Simulation summary

| Formula | Space group | System | Method | Remark | Result |
|---|---|---|---|---|---|
| iPrCpH adsorbed on α-cristobalite SiO2(101) with 4.9 single silanols per nm² | - | coverage 0.61 per nm², intact | RPBE-D3//r2SCAN+rVV10 | the same calculation in r2SCAN+rVV10 missed its lab check | binding energy to the surface (negative if bound) -0.74 eV |
| amorphous InGaZnO4 (cooled at 270 K/ps) | - | O atom (bonded to 1 In, 1 Ga and 1 Zn; 2.70 Å from the defect) at interstitial H (charge -1; as a hydroxyl; nearest metals Ga at 2.4 Å, In at 2.5 Å, Zn at 2.5 Å, In at 2.8 Å and In at 2.8 Å) | HSE06 on r2SCAN geometries | such values missed their lab check; a learned potential made the glass; metals trap two of the electrons, and in HSE06 such forms are almost never as stable as charge +1; includes a lasting rearrangement of the glass | nuclear quadrupole coupling constant C_Q of ¹⁷O 4.50 MHz |
| clean (0001) surface of ruthenium | - | MoO2Cl2 adsorbed on a full inhibitor layer of pyridine (bound by pyridine → pyridine*; 2.5 per nm²), 1.57 nm² cell | transition-state theory on r2SCAN+rVV10 | not checked against measurements; the inhibitors move aside, over an unknown barrier; with estimated vibrations | activation energy of non-dissociative desorption at 400 °C (Arrhenius) 2.32 eV; log10 of the frequency factor for molecular desorption in s⁻¹ at 400 °C 17.4; log10(k$_{des}$/s⁻¹) for molecular desorption at 250 °C -5.0; log10(k$_{des}$/s⁻¹) for molecular desorption at 400 °C 0.0; log10(k$_{des}$/s⁻¹) for molecular desorption at 550 °C 3.2 |
| pristine (111) facet of Cu | - | ordered monolayer of the phosphonic acid C11H25O3P (R-PO(OH)2 → RPO3H* + ½ H2, R = undecyl), 4.55 molecules per nm², 1 per cell | optB88-vdW on rev-vdW-DF2 geometries | not checked against measurements | SAM formation energy per molecule vs the unfunctionalized surface and gas-phase precursor (negative if exothermic) -2.67 eV |
| Si$_{0.5}$Ge$_{0.5}$(100)-(2×1) with one F per dimer atom | - | etch step F(g) → F (on the site's own Ge), with the surface's Ge-F parted (the first reaction of F• near the Ge-Si back bond of (*Si)GeF3; once the site has reacted with 2 F2), at a site where one Ge atom starts bonded to F at 1.70, F at 1.74, F at 1.75, Si at 2.38 Å, 1.22 nm² cell | rev-vdW-DF2//r2SCAN+rVV10 | not checked against measurements; its electronic state is in doubt; one random arrangement of the alloy | reaction energy from the separated reactants to the product -3.86 eV |
| Ir on Pt's site beside a vacancy of Se in free-standing monolayer 1T-PtSe2 | - | - | rev-vdW-DF2 | depends on the cell's size; a lower bound, as the guest's own compounds aren't counted; not checked against measurements | energy of formation when neutral, platinum-rich, taking iridium from its fcc crystal 2.06 eV; energy of formation when neutral, selenium-rich, taking iridium from its fcc crystal 1.62 eV |
| gas-phase electron-impact dissociative ionization e + CF$_{3}$CH$_{2}$ → CF$_{3}$⁺ + CH$_{2}$ + 2e | - | parent molecule: 2,2,2-trifluoroethyl radical | ωB97M-V//ωB97X-D3(BJ) | not checked against measurements | thermodynamic threshold (T = 0 K) 13.56 eV |
| Ba-doped, O-deficient tetragonal ZrO$_{2}$ (P42/nmc) with Ba on 3.12% of cation sites and compensating vacancies on 1.56% of O sites | - | clamped to the polar phase's (111) plane at +2% biaxial strain, in its own lowest orientation, one quasi-random Zr31BaO63 cell | r2SCAN+rVV10 | the tetragonal cell is distorted, and is tetragonal only on average | mass density ρ 5.959 g/cm^3; effective polar optical phonon frequency 236 cm-1 |
| diamond cubic Si | Fd-3m | Al on Si's site next to Ga on Si's site, charge -1, spin 1/2, about C3v symmetry, nucleus: Ga with 3 Si at 2.37 Å and 1 Al at 2.60 Å, part of the defect and with the most spin | HSE06 | the isotropic part lacks core polarization | gallium-69 hyperfine parameter along the principal axis of weakest coupling -73.5 MHz; ⁶⁹Ga A-tensor eigenvalue of intermediate magnitude -73.5 MHz; principal value of A(⁶⁹Ga) with the greatest magnitude 190 MHz |
| polar orthorhombic Hf$_{0.5}$Zr$_{0.5}$O$_{2}$ (space group 29) with a cation-site Ce fraction of 6.25% | - | (001) film at -3% biaxial strain, one quasi-random Hf15Zr15Ce2O64 cell, single domain, axis 1 the long one and 3 along the polarization as counted from fluorite | LDA | not checked against measurements; functionals disagree widely | effective piezoelectric coefficient d$_{33}$,f of a clamped film along the film normal -1.96 pm/V |
| tungstenite (tungsten disulfide) | P6$_{3}$/mmc | antimony at the sulfur position (SbS) | HSE06 | not checked against measurements | upper limit of the stable charge-state range 0.00 e; lower limit of the stable charge states -1 e |
| hydroxylated monoclinic HfO2(-111), with 2.3 terminal OH and 2.3 bridging OH per nm² | - | band of the O-H stretch of OH bonded to Hf (one mode per cell) at the reacting site before the step O-H* + HfCl4 → O-HfCl3* + HCl, 1.3 nm² cell | rev-vdW-DF2 | not checked against measurements | IR intensity per cell from the dynamic dipole normal to the surface 12 km/mol |
| rhombohedral Nb$_{6}$Zn$_{7}$ | R$\bar{3}$m | r2SCAN structure | r²SCAN | - | areal ballistic conductance for transport normal to the (0001) plane 0.263 ×10¹⁵ S/m²; areal ballistic conductance for transport normal to the (10$\bar{1}$0) plane 0.211 ×10¹⁵ S/m²; areal ballistic conductance for transport normal to the (11$\bar{2}$0) plane 0.209 ×10¹⁵ S/m²; areal ballistic conductance for transport normal to the (10$\bar{1}$1) plane 0.216 ×10¹⁵ S/m² |
| gas-phase ion-pair formation e⁻ + Ge(NMe2)2 → Ge(NMe2)⁺ + NMe2⁻ + e⁻ | - | - | ωB97M-V//ωB97X-D3(BJ) | not checked against measurements | thermodynamic threshold (T = 0 K) 8.81 eV |
| substitutional silver on an titanium site in a-TiN | - | mean over sites | RPBE on r2SCAN geometries | not checked against measurements; a learned potential made the glass | substitutional formation energy referenced to bulk Ag and bulk Ti 3.96 eV |
| non-crystalline Si$_{3}$N$_{4}$ with 4.3 surface NH$_{2}$ and 4.3 surface NH per square nanometer | - | reaction [C11H19O2]* + Mo(CO)6 → [C11H19O2]Mo(CO)5* + CO at a full inhibitor layer of 2,2,6,6-tetramethyl-3,5-heptanedione (enol) (bound by Hthd + NH2* → C11H19O2* + NH3; 1.7 per nm²), less one molecule per cell,, 1.16 nm² cell, gas at 10 Pa | transition-state theory on ωB97M-V//r2SCAN+rVV10 | not checked against measurements; its edge-sharing tetrahedra may be unusually reactive; one patch of a glass that a learned potential made; the reference layer relaxed to a lower form; the slab has a lower form; with estimated vibrations | log10(k/s⁻¹) from the adsorbed state at 250 °C -4.3 |
| N_O in amorphous In-Zn oxide (In:Zn = 1:1) | - | charge -1, as a nitride ion, with N bonded to Zn at 1.87 Å, Zn at 1.90 Å, Zn at 2.06 Å, In at 2.12 Å | r²SCAN | a learned potential made the glass | highest defect-mode frequency in the harmonic, fixed-host approximation 651 cm-1; atoms-in-molecules (AIM) charge on that nitrogen atom -1.47 e |
| a-In-Zn-O (cation ratio In:Zn = 5:1) | - | Zn atom (neighbours O at 1.96, 2.02 and 2.08 Å; H at 1.68 Å; nearest metal Zn at 2.79 Å; 1.68 Å from the defect) at an O vacancy holding one H (charge +1; as H on metal; the missing O was bonded to 4 In and 1 Zn; nearest metals Zn at 1.9 Å, In at 2.4 Å, In at 2.6 Å, In at 2.8 Å and In at 2.8 Å) | HSE06 ΔSCF on r2SCAN geometries | not checked against measurements; a learned potential made the glass; without the cell's charged background, about 0.2 eV higher per unit of positive charge | E$_{B}$(Zn 2p) − ⟨E$_{B}$(Zn 2p, defect-free film)⟩ 0.51 eV |
| tetragonal YRu$_{2}$Si$_{2}$ | I4/mmm | (001) top surface, current along [100], single crystal with fully diffuse surfaces | r2SCAN + a Boltzmann size-effect model | not checked against measurements; its bulk resistivity comes from a calculation that missed its lab check | electrical resistivity at T = 295 K for a square cross-section interconnect line with 5 nm width 58.6 μΩ-cm; electrical resistivity at T = 295 K for a square cross-section interconnect line with 10 nm width 37.7 μΩ-cm; electrical resistivity at T = 295 K for a square cross-section interconnect line with 20 nm width 27.4 μΩ-cm |
| AlN(10-10), with one NH2 on each top Al and one H on each top N | - | band of the antisymmetric deformation of CH3 bonded to N (12 modes per cell) at the reacting site after the step N-H* + Hf(NMe2)4 → N-Hf(NMe2)3* + HNMe2, 0.9 nm² cell | rev-vdW-DF2 | not checked against measurements; the product may have lower forms | IR intensity per cell from the dynamic dipole normal to the surface 12 km/mol |
| elementary reaction SiH$_{4}$* → SiH$_{3}$* + H* on the Si-terminated (111) surface of C54-phase TiSi$_{2}$ at a preadsorbed Ti coverage of 17.6 nm⁻² | - | 1.36 nm² cell | rev-vdW-DF2 | this method missed its lab check on clean surfaces' barriers; the program warned about an electronic state; an adsorbed state may be short-lived; the saddle is mainly another motion than the bond's breaking | reverse reaction barrier with respect to separately adsorbed products 2.55 eV |
| tetragonal V$_{5}$SiB$_{2}$ | I4/mcm | r2SCAN structure | LAK | - | a-axis ρ₀λ figure of merit in the constant-mean-free-path approximation 17.9 ×10⁻¹⁶ Ω m²; ρ₀λ product along c (constant mean free path approximation) 14.9 ×10⁻¹⁶ Ω m²; resistivity × mean free path (constant MFP, based on direction-averaged conductivity) 16.8 ×10⁻¹⁶ Ω m² |
| amorphous indium gallium zinc oxide with an atomic ratio of In:Ga:Zn = 1:3:6 | - | Zn atom (bonded to 5 O; 3.31 Å from the defect) at interstitial H (charge -1; as a hydroxyl; nearest metals Zn at 2.4 Å, Zn at 2.5 Å, Ga at 2.8 Å, Ga at 2.9 Å and Zn at 2.9 Å) | HSE06 on r2SCAN geometries | such values missed their lab check; a learned potential made the glass; it may ionize in a larger cell; metals trap two of the electrons, and in HSE06 such forms are almost never as stable as charge +1 | ⁶⁷Zn quadrupole coupling C_Q (eQV_zz/h) -16.9 MHz |
| monoclinic gallium oxide | - | chromium at the gallium position (CrGa), charge 0, spin 3/2, on the Ga site with 6 O at a mean 2.00 Å, about Cs symmetry | HSE06 | - | total spin-up minus spin-down population of the Cr atoms 2.86 electrons; total spin-up minus spin-down population of the Ga atoms 0.03 electrons; total spin-up minus spin-down population of the O atoms 0.11 electrons |